Computed values

Q: What does rev-vdW-DF2 give for SnNbC<sub>2</sub> (P-3m1)?
A: The theoretical band gap is 0.0 eV.